Task: estimate the DFT-PBEsol result for HgCd₂MgSe₄ (Amm2) (remark: doubtful).
Answer: average lattice thermal conductivity at 300 K 1.938 W m-1 K-1 and mean phonon thermal conductivity κph at 300 K, excluding phonon-isotope scattering 1.957 W m-1 K-1